Computed values

- InGa3PSbAs2 (space group Pmm2): vdW-DF3-opt1 energy of mixing from InGa3PAs3 and InGa3PSb3 in the Pmm2 structure 1.642 meV/atom